Relaxed structures from a DFT study of S on Ge's site at the 30° Shockley partial in Ge (Fd-3m)

They can include metastable forms and reference structures, such as a clean host or a free molecule. Learned potentials proposed many of the starting structures, and made any amorphous part.

The defect in the perfect supercell (Ge575S, charge -2), relaxed in r2SCAN:
576
Lattice="20.8635 -19.6703 0 20.8635 19.6703 0 0 0 16.0607" pbc="T T T"
Ge 20.857 -19.664 0.002
Ge 20.862 -17.205 0.001
Ge 23.179 -16.388 0.003
Ge 16.229 -13.922 0.003
Ge 23.183 -13.929 0.002
Ge 18.547 -13.104 0.002
Ge 25.501 -13.11 0.001
Ge 11.59 -10.648 0.003
Ge 18.549 -10.648 0.002
Ge 25.504 -10.649 0.002
Ge 13.908 -9.83 0.004
Ge 20.868 -9.83 0.002
Ge 13.91 -7.373 0.003
Ge 20.872 -7.373 0
Ge 9.268 -6.553 0.004
Ge 16.23 -6.555 0.003
Ge 23.191 -6.552 0
Ge 30.18 -6.511 0.006
Ge 9.269 -4.097 0.002
Ge 16.23 -4.098 0.002
Ge 23.191 -4.094 0.001
Ge 4.628 -3.277 0.003
Ge 11.588 -3.28 0.004
Ge 18.549 -3.28 0.003
Ge 25.509 -3.273 0
Ge 4.63 -0.82 0.002
Ge 11.589 -0.823 0.002
Ge 18.55 -0.823 0.003
Ge 25.508 -0.815 0.001
Ge 32.45 -0.792 0.011
Ge 6.948 -0.004 0.003
Ge 13.908 -0.005 0.003
Ge 20.867 0 0.003
Ge 27.824 0.007 0.001
Ge 6.949 2.452 0.002
Ge 13.909 2.451 0.002
Ge 20.866 2.459 0.002
Ge 27.82 2.465 0.003
Ge 34.773 2.476 0.005
Ge 9.268 3.266 0.004
Ge 16.229 3.266 0.003
Ge 23.183 3.281 0.003
Ge 30.135 3.293 0.005
Ge 37.09 3.293 0.002
Ge 9.268 5.72 0.002
Ge 16.231 5.721 0.004
Ge 23.182 5.739 0.002
Ge 30.134 5.749 0.004
Ge 11.586 6.535 0.006
Ge 18.544 6.553 0.004
Ge 25.498 6.562 0.004
Ge 32.453 6.566 0.004
Ge 11.587 8.99 0.005
Ge 18.545 9.012 0.004
Ge 25.496 9.02 0.002
Ge 13.927 9.75 0.034
Ge 20.86 9.839 0.002
Ge 27.813 9.842 0.003
Ge 20.855 12.297 0.002
Ge 27.813 12.299 0.003
Ge 23.172 13.118 0.004
Ge 23.173 15.575 0.001
Ge 13.951 12.195 0.061
Ge 19.702 -16.386 2.01
Ge 19.705 -13.928 2.009
Ge 26.658 -13.934 2.008
Ge 15.067 -13.104 2.011
Ge 22.023 -13.109 2.01
Ge 22.026 -10.651 2.009
Ge 28.978 -10.659 2.005
Ge 15.069 -10.648 2.011
Ge 10.429 -9.829 2.011
Ge 17.388 -9.83 2.01
Ge 24.343 -9.831 2.009
Ge 10.429 -7.372 2.01
Ge 17.391 -7.373 2.009
Ge 24.359 -7.372 2.001
Ge 31.296 -7.382 2.011
Ge 12.748 -6.554 2.012
Ge 19.711 -6.556 2.009
Ge 26.684 -6.553 1.995
Ge 33.589 -6.51 1.988
Ge 5.789 -4.096 2.01
Ge 12.75 -4.098 2.01
Ge 19.712 -4.099 2.009
Ge 26.677 -4.092 2.002
Ge 33.59 -4.046 1.961
Ge 8.108 -3.279 2.011
Ge 15.069 -3.28 2.011
Ge 22.029 -3.276 2.01
Ge 28.994 -3.27 1.998
Ge 35.922 -3.27 2.001
Ge 1.153 -0.816 2.007
Ge 8.11 -0.823 2.01
Ge 15.07 -0.823 2.01
Ge 22.028 -0.818 2.009
Ge 28.985 -0.809 2.009
Ge 35.925 -0.809 2.002
Ge 3.471 0.002 2.01
Ge 10.428 -0.007 2.012
Ge 17.389 -0.005 2.011
Ge 24.345 0.003 2.009
Ge 31.295 0.03 2.012
Ge 38.243 0.008 2.007
Ge 10.43 2.449 2.01
Ge 3.474 2.46 2.009
Ge 17.389 2.452 2.011
Ge 24.344 2.462 2.01
Ge 31.29 2.482 2.018
Ge 38.247 2.466 2.008
Ge 5.792 3.278 2.01
Ge 12.748 3.266 2.012
Ge 19.705 3.277 2.012
Ge 26.66 3.285 2.011
Ge 33.611 3.293 2.012
Ge 12.75 5.721 2.012
Ge 19.705 5.735 2.011
Ge 26.658 5.743 2.01
Ge 33.612 5.749 2.012
Ge 15.076 6.516 2.025
Ge 8.112 6.553 2.009
Ge 22.021 6.56 2.011
Ge 28.974 6.567 2.012
Ge 15.087 8.964 2.036
Ge 22.019 9.018 2.009
Ge 28.973 9.024 2.011
Ge 10.431 9.828 2.008
Ge 17.382 9.835 2.009
Ge 24.336 9.84 2.011
Ge 17.357 12.298 1.993
Ge 24.332 12.298 2.01
Ge 19.684 13.12 2.004
Ge 26.65 13.118 2.011
Ge 19.689 15.58 2.001
Ge 22.01 16.396 2.008
Ge 20.857 -19.666 4.017
Ge 20.861 -17.208 4.016
Ge 23.178 -16.389 4.017
Ge 16.227 -13.927 4.017
Ge 23.182 -13.931 4.016
Ge 18.545 -13.108 4.017
Ge 25.499 -13.111 4.016
Ge 18.548 -10.651 4.017
Ge 25.503 -10.653 4.015
Ge 11.589 -10.647 4.019
Ge 13.908 -9.829 4.019
Ge 20.866 -9.832 4.017
Ge 27.821 -9.833 4.015
Ge 13.91 -7.373 4.018
Ge 20.874 -7.374 4.015
Ge 27.825 -7.374 4.013
Ge 9.267 -6.553 4.019
Ge 16.229 -6.555 4.018
Ge 23.194 -6.553 4.013
Ge 30.138 -6.548 4.016
Ge 9.269 -4.097 4.018
Ge 16.231 -4.098 4.017
Ge 23.192 -4.095 4.015
Ge 30.142 -4.088 4.012
Ge 37.081 -4.086 4.009
Ge 4.628 -3.275 4.018
Ge 11.588 -3.28 4.019
Ge 18.55 -3.281 4.017
Ge 25.51 -3.276 4.013
Ge 32.459 -3.27 4.005
Ge 4.632 -0.818 4.017
Ge 11.59 -0.824 4.018
Ge 18.551 -0.825 4.016
Ge 25.506 -0.817 4.016
Ge 32.451 -0.808 4.013
Ge 39.403 -0.813 4.014
Ge 6.95 0 4.018
Ge 13.909 -0.007 4.019
Ge 20.867 0 4.018
Ge 27.822 0.006 4.016
Ge 34.77 0.008 4.015
Ge 13.911 2.45 4.018
Ge 6.952 2.458 4.016
Ge 20.867 2.459 4.018
Ge 27.819 2.466 4.018
Ge 34.77 2.466 4.017
Ge 9.271 3.276 4.017
Ge 16.232 3.261 4.026
Ge 23.183 3.282 4.018
Ge 30.133 3.298 4.023
Ge 37.088 3.285 4.017
Ge 9.273 5.734 4.015
Ge 16.236 5.715 4.029
Ge 23.182 5.74 4.017
Ge 30.132 5.753 4.022
Ge 11.59 6.552 4.016
Ge 18.545 6.558 4.019
Ge 25.498 6.563 4.019
Ge 32.452 6.567 4.02
Ge 11.593 9.011 4.014
Ge 18.545 9.02 4.017
Ge 25.496 9.021 4.018
Ge 13.908 9.837 4.008
Ge 20.86 9.84 4.018
Ge 27.813 9.845 4.018
Ge 13.906 12.301 3.988
Ge 20.849 12.298 4.013
Ge 27.81 12.301 4.019
Ge 16.219 13.125 4.011
Ge 23.168 13.119 4.018
Ge 23.172 15.577 4.015
Ge 18.537 16.399 4.015
Ge 19.701 -16.388 6.025
Ge 19.703 -13.93 6.024
Ge 26.658 -13.933 6.023
Ge 15.066 -13.107 6.026
Ge 22.021 -13.111 6.025
Ge 22.025 -10.653 6.024
Ge 28.979 -10.656 6.021
Ge 15.068 -10.65 6.025
Ge 10.428 -9.827 6.027
Ge 17.387 -9.831 6.025
Ge 24.342 -9.832 6.024
Ge 10.429 -7.372 6.025
Ge 17.392 -7.374 6.023
Ge 24.348 -7.374 6.023
Ge 31.297 -7.374 6.019
Ge 12.749 -6.555 6.027
Ge 19.711 -6.555 6.024
Ge 26.664 -6.553 6.022
Ge 33.613 -6.551 6.02
Ge 5.788 -4.094 6.025
Ge 12.75 -4.099 6.025
Ge 19.712 -4.098 6.024
Ge 26.666 -4.094 6.023
Ge 33.61 -4.088 6.021
Ge 8.108 -3.277 6.026
Ge 15.069 -3.282 6.026
Ge 22.03 -3.278 6.025
Ge 28.983 -3.273 6.024
Ge 35.927 -3.272 6.024
Ge 1.153 -0.816 6.024
Ge 8.111 -0.82 6.024
Ge 15.071 -0.826 6.024
Ge 22.028 -0.82 6.024
Ge 28.98 -0.813 6.024
Ge 35.926 -0.812 6.024
Ge 3.471 0.002 6.025
Ge 10.429 -0.002 6.025
Ge 17.392 -0.014 6.027
Ge 24.345 0.002 6.025
Ge 31.297 0.009 6.025
Ge 38.244 0.005 6.025
Ge 17.396 2.439 6.024
Ge 3.474 2.46 6.024
Ge 10.431 2.456 6.024
Ge 24.343 2.461 6.024
Ge 31.293 2.468 6.025
Ge 38.246 2.463 6.024
Ge 5.792 3.279 6.024
Ge 12.75 3.273 6.024
Ge 19.706 3.278 6.026
Ge 26.658 3.285 6.026
Ge 33.611 3.287 6.026
Ge 12.751 5.732 6.022
Ge 19.707 5.738 6.024
Ge 26.658 5.744 6.025
Ge 33.612 5.744 6.025
Ge 8.113 6.556 6.023
Ge 15.066 6.558 6.023
Ge 22.023 6.561 6.026
Ge 28.971 6.574 6.027
Ge 15.064 9.022 6.02
Ge 22.021 9.02 6.024
Ge 28.972 9.029 6.026
Ge 10.432 9.837 6.021
Ge 17.382 9.84 6.024
Ge 24.337 9.841 6.026
Ge 17.373 12.299 6.024
Ge 24.328 12.299 6.026
Ge 19.692 13.12 6.025
Ge 26.648 13.119 6.028
Ge 19.695 15.579 6.024
Ge 22.013 16.396 6.025
Ge 20.857 -19.667 8.033
Ge 20.86 -17.208 8.032
Ge 23.178 -16.39 8.033
Ge 16.226 -13.928 8.032
Ge 23.181 -13.932 8.031
Ge 18.544 -13.109 8.032
Ge 25.498 -13.112 8.031
Ge 18.547 -10.651 8.031
Ge 25.502 -10.653 8.03
Ge 11.59 -10.648 8.032
Ge 13.908 -9.83 8.034
Ge 20.865 -9.832 8.032
Ge 27.819 -9.832 8.029
Ge 13.911 -7.373 8.033
Ge 20.872 -7.375 8.032
Ge 27.824 -7.374 8.029
Ge 9.268 -6.553 8.034
Ge 16.231 -6.556 8.032
Ge 23.19 -6.553 8.034
Ge 30.138 -6.548 8.026
Ge 9.269 -4.096 8.032
Ge 16.232 -4.1 8.032
Ge 23.191 -4.095 8.033
Ge 30.142 -4.088 8.033
Ge 37.079 -4.087 8.038
Ge 4.628 -3.276 8.034
Ge 11.589 -3.28 8.033
Ge 18.551 -3.283 8.034
Ge 25.509 -3.276 8.035
Ge 32.46 -3.271 8.04
Ge 4.631 -0.818 8.032
Ge 11.59 -0.824 8.031
Ge 18.552 -0.827 8.034
Ge 25.506 -0.816 8.032
Ge 32.451 -0.809 8.034
Ge 39.402 -0.814 8.034
Ge 6.95 0 8.032
Ge 13.909 -0.007 8.032
Ge 20.867 -0.001 8.033
Ge 27.822 0.007 8.033
Ge 34.77 0.007 8.035
Ge 13.911 2.449 8.029
Ge 6.952 2.458 8.031
Ge 20.867 2.458 8.032
Ge 27.82 2.466 8.031
Ge 34.769 2.466 8.033
Ge 9.27 3.276 8.032
Ge 16.232 3.262 8.025
Ge 23.183 3.281 8.033
Ge 30.133 3.297 8.029
Ge 37.087 3.284 8.033
Ge 9.272 5.734 8.03
Ge 16.235 5.716 8.015
Ge 23.182 5.739 8.032
Ge 30.132 5.753 8.029
Ge 11.59 6.552 8.03
Ge 18.544 6.559 8.032
Ge 25.498 6.563 8.034
Ge 32.452 6.567 8.033
Ge 11.591 9.011 8.028
Ge 18.544 9.02 8.03
Ge 25.497 9.021 8.033
Ge 13.907 9.835 8.033
Ge 20.86 9.841 8.032
Ge 27.813 9.845 8.035
Ge 20.844 12.3 8.037
Ge 27.812 12.3 8.033
Ge 16.217 13.124 8.038
Ge 23.165 13.119 8.036
Ge 23.171 15.577 8.034
Ge 18.535 16.397 8.034
Ge 13.904 12.3 8.055
Ge 19.701 -16.387 10.04
Ge 19.704 -13.929 10.039
Ge 26.656 -13.935 10.037
Ge 15.068 -13.105 10.041
Ge 22.021 -13.11 10.039
Ge 22.025 -10.652 10.038
Ge 28.975 -10.659 10.036
Ge 15.069 -10.649 10.04
Ge 10.43 -9.829 10.041
Ge 17.388 -9.83 10.04
Ge 24.342 -9.831 10.038
Ge 10.43 -7.372 10.039
Ge 17.392 -7.374 10.04
Ge 24.356 -7.373 10.041
Ge 31.289 -7.382 10.032
Ge 12.749 -6.554 10.041
Ge 19.711 -6.557 10.041
Ge 26.678 -6.551 10.046
Ge 5.789 -4.096 10.04
Ge 12.75 -4.098 10.04
Ge 19.712 -4.1 10.041
Ge 26.676 -4.092 10.042
Ge 8.108 -3.279 10.041
Ge 15.069 -3.28 10.04
Ge 22.029 -3.277 10.041
Ge 28.993 -3.268 10.048
Ge 35.922 -3.271 10.05
Ge 1.152 -0.817 10.04
Ge 8.109 -0.823 10.039
Ge 15.07 -0.824 10.039
Ge 22.029 -0.819 10.04
Ge 28.985 -0.808 10.038
Ge 35.924 -0.81 10.046
Ge 3.47 0.001 10.04
Ge 10.428 -0.007 10.04
Ge 17.389 -0.005 10.039
Ge 24.346 0.003 10.041
Ge 31.296 0.028 10.038
Ge 38.242 0.007 10.042
Ge 10.429 2.448 10.037
Ge 3.473 2.459 10.039
Ge 17.389 2.451 10.037
Ge 24.344 2.461 10.039
Ge 31.291 2.481 10.032
Ge 38.247 2.465 10.04
Ge 5.791 3.277 10.04
Ge 12.748 3.263 10.037
Ge 19.705 3.277 10.04
Ge 26.66 3.284 10.041
Ge 33.611 3.292 10.04
Ge 12.749 5.718 10.032
Ge 19.704 5.736 10.038
Ge 26.659 5.742 10.04
Ge 33.613 5.748 10.039
Ge 15.076 6.511 10.024
Ge 8.111 6.552 10.039
Ge 22.021 6.559 10.04
Ge 28.975 6.567 10.041
Ge 15.087 8.96 10.002
Ge 22.019 9.018 10.039
Ge 28.974 9.024 10.04
Ge 10.429 9.827 10.037
Ge 17.381 9.835 10.041
Ge 24.335 9.84 10.041
Ge 24.332 12.297 10.04
Ge 26.65 13.118 10.041
Ge 19.689 15.579 10.045
Ge 22.009 16.395 10.043
Ge 33.582 -6.51 10.063
Ge 33.589 -4.045 10.086
Ge 17.35 12.299 10.058
Ge 19.681 13.119 10.051
Ge 20.856 -19.665 12.047
Ge 20.861 -17.206 12.047
Ge 23.178 -16.389 12.047
Ge 16.229 -13.923 12.047
Ge 23.181 -13.93 12.045
Ge 18.547 -13.105 12.048
Ge 25.499 -13.112 12.046
Ge 25.501 -10.651 12.044
Ge 11.59 -10.648 12.047
Ge 18.549 -10.649 12.047
Ge 13.909 -9.829 12.049
Ge 20.867 -9.83 12.048
Ge 27.821 -9.836 12.046
Ge 13.91 -7.373 12.048
Ge 20.874 -7.374 12.047
Ge 9.268 -6.554 12.048
Ge 16.229 -6.555 12.048
Ge 23.192 -6.553 12.048
Ge 30.171 -6.506 12.034
Ge 9.269 -4.097 12.047
Ge 16.231 -4.098 12.047
Ge 23.192 -4.094 12.047
Ge 4.628 -3.277 12.049
Ge 11.589 -3.28 12.049
Ge 18.549 -3.279 12.048
Ge 25.509 -3.273 12.048
Ge 4.63 -0.82 12.047
Ge 11.59 -0.824 12.047
Ge 18.55 -0.823 12.046
Ge 25.508 -0.815 12.047
Ge 32.449 -0.792 12.039
Ge 6.948 -0.004 12.047
Ge 13.909 -0.006 12.048
Ge 20.866 0 12.048
Ge 27.825 0.007 12.049
Ge 6.948 2.452 12.046
Ge 13.909 2.45 12.046
Ge 20.866 2.459 12.047
Ge 27.821 2.465 12.047
Ge 34.773 2.474 12.045
Ge 9.268 3.265 12.046
Ge 16.229 3.264 12.048
Ge 23.183 3.281 12.048
Ge 30.136 3.293 12.047
Ge 37.09 3.292 12.049
Ge 9.266 5.719 12.043
Ge 16.231 5.719 12.044
Ge 23.181 5.739 12.047
Ge 30.134 5.748 12.047
Ge 11.585 6.53 12.041
Ge 18.544 6.553 12.047
Ge 25.498 6.562 12.048
Ge 32.453 6.566 12.049
Ge 11.584 8.983 12.038
Ge 18.543 9.012 12.046
Ge 25.497 9.02 12.047
Ge 13.927 9.732 12.009
Ge 20.859 9.838 12.048
Ge 27.814 9.842 12.049
Ge 13.949 12.174 11.964
Ge 20.856 12.296 12.049
Ge 27.812 12.299 12.048
Ge 23.173 13.117 12.049
Ge 23.172 15.575 12.048
Ge 27.852 -7.373 12.057
Ge 30.192 -4.043 12.05
Ge 37.053 -4.046 12.091
Ge 39.402 -0.81 12.051
Ge 34.767 0.022 12.054
Ge 16.209 13.159 12.089
Ge 18.524 16.4 12.052
Ge 32.515 -3.234 12.15
Ge 28.942 -10.709 14.05
S 33.618 -7.558 14.044
Ge 31.229 -7.479 14.039
Ge 19.708 -16.375 14.055
Ge 26.642 -13.955 14.052
Ge 19.711 -13.92 14.055
Ge 15.068 -13.104 14.056
Ge 22.027 -13.104 14.055
Ge 15.07 -10.648 14.056
Ge 22.03 -10.648 14.054
Ge 10.429 -9.829 14.056
Ge 17.388 -9.83 14.056
Ge 24.347 -9.828 14.054
Ge 10.429 -7.373 14.056
Ge 17.391 -7.373 14.054
Ge 24.357 -7.371 14.053
Ge 12.748 -6.555 14.057
Ge 19.71 -6.554 14.055
Ge 26.676 -6.547 14.052
Ge 33.613 -4.369 14.052
Ge 5.789 -4.096 14.055
Ge 12.75 -4.098 14.056
Ge 19.711 -4.097 14.055
Ge 26.675 -4.088 14.053
Ge 8.108 -3.278 14.056
Ge 15.069 -3.28 14.056
Ge 22.029 -3.276 14.056
Ge 28.992 -3.27 14.055
Ge 35.808 -3.234 14.054
Ge 1.15 -0.82 14.054
Ge 8.11 -0.822 14.055
Ge 15.07 -0.824 14.055
Ge 22.028 -0.818 14.055
Ge 28.989 -0.81 14.055
Ge 35.939 -0.793 14.056
Ge 3.467 -0.005 14.056
Ge 10.428 -0.005 14.056
Ge 17.389 -0.007 14.056
Ge 24.345 0.003 14.055
Ge 31.303 0.023 14.056
Ge 38.247 0.028 14.055
Ge 17.39 2.449 14.055
Ge 3.466 2.451 14.054
Ge 10.429 2.451 14.055
Ge 24.344 2.462 14.055
Ge 31.293 2.476 14.055
Ge 38.257 2.48 14.055
Ge 5.782 3.262 14.056
Ge 12.748 3.268 14.056
Ge 19.705 3.277 14.056
Ge 26.661 3.284 14.056
Ge 33.613 3.291 14.056
Ge 12.748 5.724 14.054
Ge 19.704 5.735 14.055
Ge 26.658 5.742 14.055
Ge 33.614 5.747 14.055
Ge 8.094 6.514 14.054
Ge 15.072 6.532 14.055
Ge 22.021 6.559 14.056
Ge 28.974 6.566 14.056
Ge 15.074 8.986 14.055
Ge 22.019 9.017 14.055
Ge 28.974 9.023 14.056
Ge 10.392 9.746 14.052
Ge 17.383 9.827 14.057
Ge 24.336 9.839 14.056
Ge 17.386 12.287 14.059
Ge 24.334 12.297 14.056
Ge 19.698 13.121 14.056
Ge 26.652 13.117 14.057
Ge 19.691 15.58 14.054
Ge 22.011 16.393 14.056
Ge 27.86 -7.371 16.04
Ge 37.056 -4.043 16.018
Ge 32.516 -3.234 15.958
Ge 16.217 13.164 16.033
Ge 27.824 -9.835 16.057
Ge 30.194 -4.047 16.056
Ge 39.403 -0.807 16.057
Ge 34.767 0.024 16.058
Ge 18.525 16.402 16.057
